Computed values

La3AlTiTe7 (No. 173)
functional: r2SCAN meta-GGA
bulk modulus: 38 GPa

Cs2Mg2W3O12 (No. 198)
functional: r2SCAN+U
bulk modulus: 44 GPa

Cs2PbSi (No. 122)
functional: r2SCAN meta-GGA
bulk modulus: 13 GPa

Ti3N5 (No. 129)
functional: r2SCAN meta-GGA
bulk modulus: 188 GPa

GeSiTe3 (No. 147)
functional: r2SCAN+rVV10
bulk modulus: 17 GPa

Ag2Ni3Mn3FePd(PO4)6 (No. 5)
functional: r2SCAN+U
bulk modulus: 130 GPa

Sc2NbB5 (No. 63)
functional: r2SCAN meta-GGA
bulk modulus: 191 GPa

Tl2Sb2O(PO4)2 (No. 14)
functional: GGA-PBEsol
bulk modulus: 16 GPa

Ba3PbNiCrRe2O12 (No. 160)
functional: r2SCAN meta-GGA
bulk modulus: 160 GPa

CsTaB2O6 (No. 31)
functional: r2SCAN+rVV10
bulk modulus: 69 GPa

Mg2Ni3O8 (No. 12)
functional: r2SCAN+U
bulk modulus: 160 GPa

NaSrLaZn3O6 (P212121)
functional: r2SCAN meta-GGA
bulk modulus: 99 GPa

Si2OS3 (No. 162)
functional: r2SCAN+rVV10
bulk modulus: 25 GPa

InWO4 (No. 65)
functional: r2SCAN+U
bulk modulus: 214 GPa

Be4TeO7 (No. 216)
functional: r2SCAN meta-GGA
bulk modulus: 201 GPa

M-fergusonite samarium orthoniobate
functional: r2SCAN meta-GGA
bulk modulus: 139 GPa

PdBe5 (No. 216)
functional: r2SCAN meta-GGA
bulk modulus: 152 GPa

V4SiC3 (No. 194)
functional: r2SCAN meta-GGA
bulk modulus: 253 GPa

ScTi2Ru3 (No. 123)
functional: GGA-PBEsol
bulk modulus: 205 GPa

Na2PbNiO4 (No. 10)
functional: r2SCAN+U
bulk modulus: 103 GPa

β-RuP4 (P-1)
functional: r2SCAN meta-GGA
bulk modulus: 157 GPa

CsCo2S2 (No. 139)
functional: r2SCAN meta-GGA
bulk modulus: 49 GPa

TiCrTc2 (No. 225)
functional: r2SCAN meta-GGA
bulk modulus: 257 GPa

W2CuAl4Si (No. 115)
functional: r2SCAN meta-GGA
bulk modulus: 172 GPa

PtTeSe (No. 160)
functional: r2SCAN+rVV10
bulk modulus: 39 GPa

Si11As7 (No. 10)
functional: r2SCAN meta-GGA
bulk modulus: 23 GPa

MgMo2O5 (No. 63)
functional: r2SCAN+U
bulk modulus: 167 GPa

VW3 (No. 223)
functional: r2SCAN meta-GGA
bulk modulus: 285 GPa

SrLaMnNbO6 (No. 7)
functional: r2SCAN+U
bulk modulus: 147 GPa

Ti2Ge2N5 (No. 164)
functional: r2SCAN meta-GGA
bulk modulus: 107 GPa

IrTaO4 (No. 113)
functional: r2SCAN meta-GGA
bulk modulus: 271 GPa

Zr(SeO3)2 (zirconium selenite) (No. 14)
functional: r2SCAN+rVV10
bulk modulus: 48 GPa